First-principles data

CaRhSb2 [P4/nmm, #129] by DFT (LDA) (remark: doubtful: it includes the strain energy of another functional's geometry) -> formation energy -0.69 eV per atom